First-principles data

## GdNdO2 [#166]
SevenNet-0 (machine-learned potential) results
shear modulus (Hill average): 45.50 GPa
Young's modulus (Hill average): 119.5 GPa
elastic constant C11: 184.9 GPa
elastic constant C12: 100.7 GPa
elastic constant C13: 70.30 GPa
elastic constant C33: 132.8 GPa

## YTeS [#8]
PBEsol results
shear modulus (Hill average): 22.96 GPa
Young's modulus (Hill average): 59.73 GPa
Poisson's ratio (Hill average): 0.301
longitudinal speed of sound in a polycrystal: 4.015 km/s
transverse speed of sound in a polycrystal: 2.143 km/s

## Li3TaSe4 [#121]
PET-OMAD-S (machine-learned potential) results
shear modulus (Hill average): 5.40 GPa
Young's modulus (Hill average): 15.13 GPa
elastic constant C11: 34.26 GPa
elastic constant C12: 20.98 GPa
elastic constant C13: 22.27 GPa
elastic constant C33: 31.87 GPa

## Co4Fe [R-3m]
MACE-MPA-0 (machine-learned potential) results
shear modulus (Hill average): 59.10 GPa
Young's modulus (Hill average): 157.7 GPa
elastic constant C11: 288.3 GPa
elastic constant C12: 106.9 GPa
elastic constant C13: 78.09 GPa
elastic constant C33: 319.9 GPa

## MoCr4Ga [#216]
PET-OMat-S (machine-learned potential) results
shear modulus (Hill average): 80.87 GPa
Young's modulus (Hill average): 216.4 GPa
elastic constant C11: 320.5 GPa
elastic constant C12: 173.8 GPa
elastic constant C44: 86.34 GPa
Poisson's ratio (Hill average): 0.338

## RhIn2 [#225]
PET-OMat-S (machine-learned potential) results
shear modulus (Hill average): 28.47 GPa
Young's modulus (Hill average): 77.36 GPa
elastic constant C11: 128.9 GPa
elastic constant C12: 72.07 GPa
elastic constant C44: 28.50 GPa
Poisson's ratio (Hill average): 0.358

## Mn4NiCu5 [#156]
MACE-MPA-0 (machine-learned potential) results
remark: not the ground state
shear modulus (Hill average): 43.70 GPa
Young's modulus (Hill average): 112.5 GPa
elastic constant C11: 133.9 GPa
elastic constant C12: 59.61 GPa
elastic constant C13: 47.78 GPa
elastic constant C33: 227.4 GPa

## Ti2CoCu [I4/mmm]
r2SCAN results
remark: doubtful
shear modulus (Hill average): 60.22 GPa
Young's modulus (Hill average): 157.4 GPa
elastic constant C11: 189.0 GPa
elastic constant C12: 100.7 GPa
elastic constant C13: 119.6 GPa
elastic constant C33: 167.1 GPa

## Y3Co4As4 [#71]
PET-OMat-S (machine-learned potential) results
shear modulus (Hill average): 50.34 GPa
Young's modulus (Hill average): 131.2 GPa
Poisson's ratio (Hill average): 0.303
longitudinal speed of sound in a polycrystal: 5.011 km/s
transverse speed of sound in a polycrystal: 2.664 km/s
elastic Debye temperature: 344.2 K

## Ir7Hg [#225], in the unit cell of Ir7In
r2SCAN results
shear modulus (Hill average): 166.2 GPa
Young's modulus (Hill average): 428.6 GPa
elastic constant C11: 505.2 GPa
elastic constant C12: 255.5 GPa
elastic constant C44: 201.4 GPa
Poisson's ratio (Hill average): 0.289

## Ag2HgGeSeTe3 [#39], ordering with Cm symmetry, 42% of pairs unlike
PET-OMat-S (machine-learned potential) results
shear modulus (Hill average): 12.93 GPa
Young's modulus (Hill average): 34.90 GPa
highest zone-centre vibration of the computed cell: 226.2 cm⁻¹
energy relative to the Cm order with 50% unlike pairs: 0.585 meV/atom
Poisson's ratio (Hill average): 0.349
longitudinal speed of sound in a polycrystal: 3.001 km/s

## Cs2InI5 [#123]
PBEsol results
shear modulus (Hill average): 3.37 GPa
Young's modulus (Hill average): 9.05 GPa
elastic constant C11: 20.05 GPa
elastic constant C12: 1.62 GPa
elastic constant C13: 3.61 GPa

## Y2Co2In [P4/mbm]
PET-OMat-S (machine-learned potential) results
shear modulus (Hill average): 36.46 GPa
Young's modulus (Hill average): 94.39 GPa
elastic constant C11: 115.1 GPa
elastic constant C12: 42.48 GPa
elastic constant C13: 66.66 GPa
elastic constant C33: 110.8 GPa

## MgTaRuCu [#93]
PET-OMAD-S (machine-learned potential) results
shear modulus (Hill average): 49.22 GPa
Young's modulus (Hill average): 132.9 GPa
highest zone-centre vibration of the computed cell: 315.8 cm⁻¹
energy relative to the F-43m order: -33.66 meV/atom
Poisson's ratio (Hill average): 0.350
longitudinal speed of sound in a polycrystal: 4.565 km/s

## Mg3Pt4Ga [P4/mmm]
MACE-MPA-0 (machine-learned potential) results
shear modulus (Hill average): 53.92 GPa
Young's modulus (Hill average): 142.1 GPa
elastic constant C11: 201.3 GPa
elastic constant C12: 80.27 GPa
elastic constant C13: 110.2 GPa
elastic constant C33: 165.1 GPa

## Ag3AlS4 [#7]
PET-OMat-S (machine-learned potential) results
shear modulus (Hill average): 10.68 GPa
Young's modulus (Hill average): 30.16 GPa
highest zone-centre vibration of the computed cell: 410.4 cm⁻¹
energy relative to the I-42m order: 6.952 meV/atom
Poisson's ratio (Hill average): 0.412
longitudinal speed of sound in a polycrystal: 4.016 km/s

## In2Ga2PAs3 [#216]
r2SCAN results
shear modulus (Hill average): 37.58 GPa
Young's modulus (Hill average): 94.86 GPa
elastic constant C11: 101.0 GPa
elastic constant C12: 49.15 GPa
elastic constant C44: 48.20 GPa

## KHSO3 [#2]
MACE-MPA-0 (machine-learned potential) results
shear modulus (Hill average): 8.79 GPa
Young's modulus (Hill average): 22.42 GPa
Poisson's ratio (Hill average): 0.276
longitudinal speed of sound in a polycrystal: 3.622 km/s
transverse speed of sound in a polycrystal: 2.016 km/s
elastic Debye temperature: 268.8 K

## CoPt3Ni4 [P4/mmm]
SevenNet-l3i5 (machine-learned potential) results
shear modulus (Hill average): 75.33 GPa
Young's modulus (Hill average): 202.6 GPa
elastic constant C11: 352.2 GPa
elastic constant C12: 146.6 GPa
elastic constant C13: 191.9 GPa
elastic constant C33: 227.0 GPa

## Ba2ZnHgO4 [P2/m]
PET-OMat-S (machine-learned potential) results
shear modulus (Hill average): 9.61 GPa
Young's modulus (Hill average): 26.93 GPa
Poisson's ratio (Hill average): 0.402
longitudinal speed of sound in a polycrystal: 3.363 km/s
transverse speed of sound in a polycrystal: 1.361 km/s
elastic Debye temperature: 158.6 K

## Ti3VC4 [#65]
MACE-MPA-0 (machine-learned potential) results
shear modulus (Hill average): 202.8 GPa
Young's modulus (Hill average): 494.6 GPa
Poisson's ratio (Hill average): 0.220
longitudinal speed of sound in a polycrystal: 10.48 km/s
transverse speed of sound in a polycrystal: 6.281 km/s
elastic Debye temperature: 966.9 K

## TiCoSn [#189]
PET-OMat-S (machine-learned potential) results
shear modulus (Hill average): 56.92 GPa
Young's modulus (Hill average): 150.6 GPa
elastic constant C11: 211.8 GPa
elastic constant C12: 133.8 GPa
elastic constant C13: 104.5 GPa
elastic constant C33: 179.6 GPa

## Sn3Cu2AgS8 [#166]
PET-OMat-S (machine-learned potential) results
shear modulus (Hill average): 14.54 GPa
Young's modulus (Hill average): 39.75 GPa
elastic constant C11: 117.5 GPa
elastic constant C12: 58.13 GPa
elastic constant C13: 24.24 GPa
elastic constant C33: 53.13 GPa

## HgZn4S5 [#82]
Stillinger-Weber (force field) results
shear modulus (Hill average): 24.54 GPa
Young's modulus (Hill average): 66.97 GPa
elastic constant C11: 111.9 GPa
elastic constant C12: 65.56 GPa
elastic constant C13: 69.22 GPa
elastic constant C33: 110.5 GPa